Calculations on stannite-type Cu2CdSiTe4 with r2SCAN yield an E_f of -0.24 eV per atom.